Simulation summary

1. alpha-Al2O3 (space group R-3c), Mg on Al's site next to Si on Al's site, charge +1, spin 1/2, about C1 symmetry, nucleus: O with 4 Al at 1.88 to 2.04 Å, 2.47 Å from the atom with the most spin: r²SCAN on HSE06 geometries ¹⁷O nuclear quadrupole coupling e²Qq/h -1.48 MHz, integrated spin magnetization in the atom's Voronoi volume 0.184 electrons
2. InGaZnO₄ (space group P2/m), N_O–W_In, Ga and Zn ordered in rows, charge +1, spin 1/2, on the In site with 6 O at a mean 2.19 Å and the O site with 1 Ga and 3 In at a mean 2.15 Å, about Cs symmetry, nucleus: O with 1 W at 2.02 Å, 1 Zn at 2.04 Å and 2 In at 2.22 to 2.23 Å, 2.02 Å from the atom with the most spin, mean of 2 alike: r²SCAN on HSE06 geometries (remark: sensitive to the k-mesh; the sign means little, as η is near 1) ¹⁷O nuclear quadrupole coupling e²Qq/h -1.08 MHz
3. alpha-quartz SiO₂, Tc_Si center, charge +1, spin 1, about C2 symmetry, nucleus: O with 2 Si at 1.60 to 1.62 Å, 3.53 Å from the atom with the most spin, mean of 2 alike: r²SCAN on HSE06 geometries ¹⁷O nuclear quadrupole coupling e²Qq/h -5.03 MHz, integrated spin magnetization in the atom's Voronoi volume 0.002 electrons
4. monoclinic HfO₂ (space group P2₁/c), C_O–Mg_Hf, charge -1, spin 1/2, on the O site with 3 Hf at a mean 2.08 Å, about C1 symmetry, nucleus: O with 4 Hf at 2.11 to 2.28 Å, 2.54 Å from the atom with the most spin: HSE06 (remark: this charge is never the stable one; the sign means little, as η is near 1) ¹⁷O nuclear quadrupole coupling e²Qq/h -1.09 MHz, EFG asymmetry parameter η 0.92
5. zircon (ZrSiO₄), V_O–V_O, charge -1, spin 1/2, about C2 symmetry, nucleus: O with 1 Si at 1.62 Å and 2 Zr at 2.13 to 2.26 Å, 3.96 Å from the atom with the most spin, mean of 2 alike: HSE06 (remark: this charge is never the stable one; the sign means little, as η is near 1) ¹⁷O nuclear quadrupole coupling e²Qq/h -2.73 MHz, EFG asymmetry parameter η 0.92
6. monoclinic Ga₂O₃, C_O–Si_Ga, charge 0, spin 1/2, on the Ga site with 4 O at a mean 1.84 Å and the O site with 3 Ga at a mean 1.87 Å, about C1 symmetry, nucleus: O with 3 Ga at 1.85 to 1.94 Å, 2.97 Å from the atom with the most spin: r²SCAN on HSE06 geometries ¹⁷O nuclear quadrupole coupling e²Qq/h 6.53 MHz, integrated spin magnetization in the atom's Voronoi volume 0.031 electrons
7. monoclinic ZrO₂, Tc_Zr center, charge +1, spin 1, about C1 symmetry, nucleus: O with 1 Tc at 2.13 Å, 3 Zr at 2.20 to 2.31 Å and 1 O at 2.42 Å, 2.13 Å from the atom with the most spin: r²SCAN on HSE06 geometries ¹⁷O nuclear quadrupole coupling e²Qq/h -4.18 MHz, integrated spin magnetization in the atom's Voronoi volume 0.002 electrons
8. HfZrO₄ (space group Pc), Y_Hf center, polar orthorhombic phase, Hf and Zr in alternate (001) planes, charge +1, spin 1, about C1 symmetry, nucleus: O with 1 Hf at 2.01 Å, 1 Zr at 2.13 Å and 1 Y at 2.40 Å, 2.36 Å from the atom with the most spin: r²SCAN on HSE06 geometries (remark: a lower, rearranged state exists; the defect's images may have set the spin's place) ¹⁷O nuclear quadrupole coupling e²Qq/h -4.92 MHz, integrated spin magnetization in the atom's Voronoi volume 0.320 electrons
9. diamond (C), Al_C–O_C, charge -2, spin 1/2, about C1 symmetry, nucleus: O with 1 C at 1.29 Å and 1 Al at 1.64 Å, part of the defect, 1.88 Å from the atom with the most spin: r²SCAN on HSE06 geometries ¹⁷O nuclear quadrupole coupling e²Qq/h -9.86 MHz, integrated spin magnetization in the atom's Voronoi volume 0.107 electrons
10. bixbyite In₂O₃ (space group Ia3̄), Zr_In–Oᵢ, charge 0, spin 1/2, on the In site with 6 O at a mean 2.19 Å, about C1 symmetry, nucleus: O with 1 Zr at 2.01 Å, 1 O at 2.09 Å and 1 In at 2.10 Å, part of the defect and with the most spin: r²SCAN on HSE06 geometries (remark: this charge is never the stable one) ¹⁷O nuclear quadrupole coupling e²Qq/h -8.72 MHz, integrated spin magnetization in the atom's Voronoi volume 0.545 electrons
11. alpha-quartz GeO₂, Y_Ge–Y_Ge, charge -1, spin 1/2, about C1 symmetry, nucleus: O with 2 Ge at 1.77 to 1.93 Å and 1 Y at 2.37 Å, part of the defect, 2.42 Å from the atom with the most spin: DD-PBE0 on HSE06 geometries (remark: this charge is never the stable one; the sign means little, as η is near 1) ¹⁷O nuclear quadrupole coupling e²Qq/h -5.90 MHz